Al3Pd2Sr [P6/mmm] | PET-MAD-S 1.6 (machine-learned potential) | formation energy per atom -0.7 eV/atom
ZrVCN [P4/nmm] | MACE-MPA-0 (machine-learned potential) | formation energy per atom -1.0 eV/atom
ordered PbGe0.25Sn0.75 [Amm2] | DFT-PBEsol | formation energy per atom 0.2 eV/atom
BiRuLaO6 [P312] | r2SCAN+rVV10 | formation energy per atom -1.9 eV/atom
GaHgI [P3m1] | rev-vdW-DF2 | formation energy per atom -0.4 eV/atom
InZnCuBa [R3m] | PET-OMAD-S (machine-learned potential) | formation energy per atom -0.2 eV/atom
PdMgTe [F-43m] | DFT (LDA) | formation energy per atom -0.7 eV/atom
SrYSi4 [I-4m2] | r2SCAN+SOC | formation energy per atom -0.5 eV/atom
K2BaSnI6 [R3] | SG4 (remark: doubtful: it includes the strain energy of another functional's geometry) | formation energy per atom -1.3 eV/atom
RhCo [Amm2] | DFT-r2SCAN (remark: doubtful) | formation energy per atom 0.0 eV/atom
Ta2W3C2N3 [P3m1] | SOGGA11 | formation energy per atom -0.6 eV/atom
CuTiZr2 [P4/mmm] | SCAN (remark: doubtful: it includes the strain energy of another functional's geometry) | formation energy per atom -0.1 eV/atom
Fr2CaCl4 [I4/mmm] | MS0 | formation energy per atom -2.4 eV/atom
ZrPt3S3Se5 [Pm] | PET-OMAD-S+D3(BJ) (machine-learned potential) (remark: doubtful: it relaxed to a cell whose proportions differ from the given one's by over 8%) | formation energy per atom -0.6 eV/atom
WMo2S4Te2 [Cm] | PET-OMat-S+D3(BJ) (machine-learned potential) | formation energy per atom -0.7 eV/atom
ZrPt8 [I4/mmm] | DFT-HSE06 | formation energy per atom -0.6 eV/atom